Simulation summary

Within r²SCAN+rVV10 with HSE06 band edges, cubic TiN(100) on top of chalcopyrite CuAlTe<sub>2</sub>(001) (remark: this method failed a lab check: a barrier's change between two metals on one substrate) is found to have an electron barrier of 1.08 eV and a hole barrier of 1.03 eV. Within r²SCAN+rVV10 with HSE06 band edges, cubic Laves phase YNi<sub>2</sub>(110) on top of cubic BaZrO<sub>3</sub>(110) (remark: this method failed a lab check: a barrier's change between two metals on one substrate) is found to have an electron barrier of 0.688 eV and a hole barrier of 3.99 eV. Within r²SCAN, orthorhombic Bi<sub>2</sub>Ga<sub>4</sub>O<sub>9</sub> (space group Pbam) is found to have a net moment of 0.00 μB/atom. Cmce Ga(111) on F-43m InAs(110) was studied in r²SCAN+rVV10 (remark: this method failed a lab check: work of separation), where its work of separation equals 1.13 J/m². the cubic CaF<sub>2</sub>(111)/orthorhombic BaZnOS(001) interface was studied in r²SCAN+rVV10 with HSE06 band edges, where its valence offset (film less substrate) equals -5.51 eV and its conduction offset (film less substrate) equals 0.608 eV. Within r²SCAN+rVV10, P6/mmm ThIr5(0001) on I41/amd TaBO4(110) (remark: this method failed a lab check: work of separation) is found to have a work of separation of 2.72 J/m². Within r²SCAN+rVV10 with HSE06 band edges, the hexagonal ZnO(10-10)/monoclinic InTaO<sub>4</sub>(010) interface is found to have a valence offset (film less substrate) of 1.30 eV and a conduction offset (film less substrate) of -1.53 eV. Within r²SCAN+rVV10, orthorhombic SrZrO<sub>3</sub>(010)/antiferroelectric PbZrO<sub>3</sub>(001) is found to have a work of separation of 2.76 J/m², a shortest distance across of 2.06 Å and an interface dipole of -1.29 eV.